| Crystal | Symmetry | System | Method | Remark | Result |
|---|---|---|---|---|---|
| elemental tantalum | No. 229 | step running along the [001] direction on the (110) facet, unreconstructed, one layer high, from the vicinal (210) surface with terraces 7.0 Å wide | RPBE on rescaled PBEsol geometries | the same calculation in r2SCAN+rVV10 missed its lab check | ledge formation energy per edge repeat unit 412 meV; step formation energy β per unit length 123.3 meV/Å |
| Ru(0001)-(2×2) with 0.25 ML of O in hcp sites | - | C atom (in C6H5S; bonded to H and 2 C, and to Ru of the surface; C-C 1.41 to 1.44 Å, C-surface Ru 2.36 Å) of reacted PhSH (split into C6H5S (on O and Ru) and H (on Ru)), coverage 0.99 per nm² | r²SCAN on r²SCAN+rVV10 geometries | other products may be lower | ground-state QTAIM charge of C -0.21 e; QTAIM charge of C in the presence of the core hole, including the hole's charge -1.23 e; screening electrons gained by the adsorbate with the core hole (Bader count, which overstates charge transfer) 0.86 |
| amorphous In-Ga-Zn oxide (In:Ga:Zn = 5:1:3) | - | O atom (bonded to 1 In and 3 Zn; 3.74 Å from the defect) at interstitial H (charge +1; as a hydroxyl; nearest metals Zn at 2.3 Å, In at 2.6 Å, In at 2.7 Å, In at 2.8 Å and In at 2.9 Å) | r²SCAN | not checked against measurements; a learned potential made the glass; without the cell's charged background, about 0.2 eV higher per unit of positive charge; with the core hole its sign may differ | ΔE_B(O 1s, initial state) with respect to the pristine-film O average 0.41 eV; initial-state O 1s core-level shift (CLS) from the same atom's binding energy in the pristine structure 0.00 eV |
| slab model of the tetragonal ZrO2 (001) surface (P42/nmc, free-standing, 6 cation layers) | - | indexed on a 3.6 × 3.6 × 5.2 Å cell, with 1 × (O replaced by 2 Cl) on each face per 26 Å² cell | r²SCAN+rVV10 | not checked against measurements; it may have no barrier to the lower form; only metastable | surface stress f along the 5.08 Å cell axis (f > 0 for tension) -4.82 N/m; surface stress perpendicular to the 5.08 Å cell edge (tensile positive) -4.85 N/m; absolute in-plane shear surface stress parallel to the 5.08 Å cell edge 1.10 N/m |
| the gas-phase dissociative electron attachment e⁻ + PClBr2 → PBr2⁻ + Cl | - | - | CCSD(T)//ωB97X-D3(BJ) | not checked against measurements | thermodynamic threshold energy at 0 K 1.28 eV |
| gas-phase dissociative ionization e⁻ + BMeCl → BCl + CH3⁺ + 2 e⁻ | - | - | ωB97M-V//ωB97X-D3(BJ) | not checked against measurements | thermodynamic threshold energy at 0 K 12.44 eV |
| TiI4 adsorbed on fluorinated monoclinic HfO2(-111), with 18.3 F per nm² | - | coverage 0.76 per nm², intact | r²SCAN+rVV10 | the surface is metastable, as it has a lower form; a bond of the surface opens | deformation energy of the substrate 1.52 eV; adsorbate distortion energy 0.97 eV; interaction term of the adsorption energy, with adsorbate and surface in their deformed geometries -3.11 eV; ΔE_c,nl on adsorption (nonlocal dispersion term) -0.50 eV; ΔZPE of adsorption 0.01 eV; ω_max of the adsorbate (harmonic) 319 1/cm |
| zirconium disilicide | No. 63 | O interstitial defect | PBEsol | not checked against measurements | ΔE_f relative to the most stable O site (Zr-rich limit set by E_f = 0 for a native defect) 1.10 eV; ΔE_f relative to the most stable O site (Si-rich limit set by E_f = 0 for a native defect) 0.59 eV; formation energy relative to the most stable O site, at the midpoint of the chemical potential range 0.18 eV |
| indium gallium oxide (amorphous, 3 In per 1 Ga) | - | O atom (bonded to 4 In; 3.47 Å from the defect) at an O vacancy (charge 0; the missing O was bonded to 2 In and 2 Ga; nearest metals Ga at 1.8 Å, In at 1.9 Å, Ga at 2.2 Å, In at 2.7 Å and Ga at 3.3 Å) | LAK on r²SCAN geometries | such values missed their lab check; a learned potential made the glass; it may ionize in a larger cell; the sign means little, as η is near 1 | ¹⁷O quadrupolar coupling constant C_Q 1.19 MHz |
| the aqueous cleavage of the Si-Sn bond of SiF3-SnH3 (a cluster model of SiGeSn) by F⁻ | - | 3 further explicit waters, etchant at 1 mol/L, associative path | ωB97M-V/SMD//B3LYP-D4 | this method missed its lab check; no saddle was found, so a constrained structure stands in for it | electronic energy change from the separated reactants to the first transition state (forming the Si-F bond) -28.9 kJ/mol |
| amorphous Si3N4 with 4.3×10¹⁴ cm⁻² NH2 and 4.3×10¹⁴ cm⁻² NH | - | reaction C3H4F3S* → C3H3F3 + S* + H* at a full inhibitor layer of CF3C2H4SH (bound by CF3C2H4SH + NH2* → C3H4SF3* + NH3; 3.4 per nm²), 1.16 nm² cell | ωB97M-V//r²SCAN+rVV10 | r2SCAN+rVV10 missed its lab check on layers' densities and losses; its edge-sharing tetrahedra may be unusually reactive; one patch of a glass that a learned potential made; the slab has a lower form | activation energy 2.35 eV; ΔE_rxn (adsorbed products) 1.12 eV; ΔE_rxn (separated products) 1.63 eV; energy of desorption of the volatile product 0.51 eV |
| O-decorated Σ5 (310)[001] symmetric tilt GB in face-centred cubic Cu | - | 1.24 solute atoms per nm² | r²SCAN | this method missed its lab check | E_seg at the most stable site (reference: most stable site in bulk Cu, negative = bound) -1.06 eV |